Simulation summary

bulk InP (F-43m) in which 3.12% of the indium sites are occupied by calcium (impurity density 6.1×10²⁰ cm⁻³), periodic array of neutral dopants, at the undoped r2SCAN+rVV10 lattice, no spin-orbit coupling by TASK on r2SCAN geometries (remark: not checked against measurements) -> number of free holes per dopant atom 1
InAlP2 in the P-4m2 structure with 12.5% Cd occupancy of the In sublattice (1.4×10²¹ cm⁻³), ordered alloy, periodic array of neutral dopants, at the undoped r2SCAN lattice, no spin-orbit coupling by r2SCAN meta-GGA (remark: not checked against measurements) -> number of free holes per dopant atom 1
Sn-doped GaAs (F-43m, 6.25% of As sites substituted, 1.4×10²¹ cm⁻³), periodic array of neutral dopants, at the undoped r2SCAN lattice, no spin-orbit coupling by HSE06 on r2SCAN geometries (remark: not checked against measurements) -> number of free holes per dopant atom 1, computed undoped band-gap energy Eg0 1.300 eV
bulk AlAs (F-43m) in which 3.12% of the aluminum sites are occupied by zinc (impurity density 6.8×10²⁰ cm⁻³), periodic array of neutral dopants, at the undoped r2SCAN lattice, no spin-orbit coupling by HSE06 on r2SCAN geometries (remark: not checked against measurements) -> number of free holes per dopant atom 1, computed undoped band-gap energy Eg0 2.086 eV
BP (F-43m) with Be on 3.12% of the B sites (1.3×10²¹ cm⁻³), periodic array of neutral dopants, at the undoped r2SCAN lattice, no spin-orbit coupling by TASK on r2SCAN geometries (remark: not checked against measurements) -> number of free holes per dopant atom 1
Cd-doped GaSb (F-43m, 6.25% of Ga sites substituted, 1.1×10²¹ cm⁻³), periodic array of neutral dopants, at the undoped r2SCAN+rVV10 lattice, no spin-orbit coupling by HSE06 on r2SCAN geometries (remark: not checked against measurements) -> number of free holes per dopant atom 1, computed undoped band-gap energy Eg0 0.838 eV
bulk AlP (F-43m) in which 3.12% of the aluminum sites are occupied by zinc (impurity density 7.6×10²⁰ cm⁻³), periodic array of neutral dopants, at the undoped r2SCAN lattice, no spin-orbit coupling by r2SCAN meta-GGA (remark: not checked against measurements) -> number of free holes per dopant atom 1